Calculated properties

Neutral Ti_Pd in TiRh₂Pd in P4/mmm (32-atom supercell, referenced to the pure elements) was studied in GAM, where its energy of formation equals -0.82 eV.
Within DFT-LDA, a neutral Ru-on-Al antisite (next to 10 Al and 1 Ru) in RuNiAl12 in Amm2 (42-atom cell, from the pure elements) (remark: doubtful: it includes the strain energy of another functional's geometry) is found to have an energy of formation of -1.66 eV.
Within DFT-LDA, neutral Vac_Al (site 1 of 2) in ScInAlN₃ in P3m1 (36-atom supercell, referenced to the pure elements) (remark: doubtful: it includes the strain energy of another functional's geometry) is found to have an energy of formation of 8.79 eV.
Neutral Vac_In (site 2 of 4) in In₄Ga₄Se₇Te in P1 (32-atom supercell, referenced to the pure elements) was studied in MACE-MPA-0+D3(BJ) (machine-learned potential), where its energy of formation equals 2.41 eV.
Neutral Vac_Zr in Zr₂Ta₂WC₅ in C2/m (30-atom supercell, referenced to the pure elements) was studied in HSE (remark: doubtful: it includes the strain energy of another functional's geometry), where its energy of formation equals 6.02 eV.
Neutral Vac_Cu in CsCu₄S₃ in P4/mmm (32-atom supercell, referenced to the pure elements) was studied in SevenNet-l3i5 (machine-learned potential), where its energy of formation equals 0.29 eV.
Neutral Sn_Ti (next to 1 Sn and 11 Ti) in Ti₈Sn in I4/mmm (titanium-rich, 27 atoms/cell) was studied in r²SCAN, where its energy of formation equals 0.25 eV.
Neutral Vac_I (site 1 of 3) in La₆Ge₃I₅ in P1̄ (28-atom supercell, referenced to the pure elements) was studied in MACE-MPA-0 (machine-learned potential), where its energy of formation equals 3.18 eV.
A neutral K vacancy in KAuS3 in C2/c (30-atom cell, from the pure elements) was studied in r²SCAN+D3(BJ)-ATM (remark: doubtful: it includes the strain energy of another functional's geometry), where its energy of formation equals 3.71 eV.
Within PET-OMat-S (machine-learned potential), neutral Vac_Al (4-fold site) in ScNi₂Al₃ in P6₃/mmc (48-atom supercell, referenced to the pure elements) is found to have an energy of formation of 1.57 eV.
Within PET-OMat-S (machine-learned potential), a neutral Te-on-Se antisite (site 2 of 2) in Hg2SeTe in R3m (32-atom cell, from the pure elements) is found to have an energy of formation of 0.04 eV.
Within r²SCAN+D3(BJ), neutral Vac_Se (site 1 of 4) in RbTi₅Se₈ in C2/m (28-atom supercell, referenced to the pure elements) (remark: doubtful: it includes the strain energy of another functional's geometry) is found to have an energy of formation of 3.96 eV.
Neutral Zr_Mg in Li₂MgZrSe₄ in P2/m (32-atom supercell, referenced to the pure elements) was studied in HSE (remark: doubtful: it includes the strain energy of another functional's geometry), where its energy of formation equals -0.22 eV.
Within r²SCAN, neutral Au_Si in RbAu₃Si in R3 (35-atom supercell, referenced to the pure elements) is found to have an energy of formation of 1.41 eV.
A neutral Br vacancy in TaCl3Br in Immm (30-atom cell, from the pure elements) was studied in rVV10, where its energy of formation equals 3.79 eV.
Within HSE06+D3(BJ), neutral Vac_S (site 1 of 3) in Sb₂SSeTe in P1 (30-atom supercell, referenced to the pure elements) (remark: doubtful: it includes the strain energy of another functional's geometry) is found to have an energy of formation of 1.81 eV.